Computed values

trigonal ZrSe₂ [P3̄m1]; a calculation of effective masses (r2SCAN on HSE06+D3's structure, without spin-orbit coupling); magnitude of the exchange splitting of the valence band edge 0.00 eV
cubic TaVRu₂ [Fm3̄m]; r2SCAN meta-GGA; formation energy from the elements -0.35 eV/atom
orthorhombic KCaI₃ [Pnma]; r2SCAN+rVV10; conduction-band effective mass 0.80 m_e
tetragonal SrTaN₂ [P4/nmm]; r2SCAN meta-GGA; cell volume per atom 15.8 Å³/atom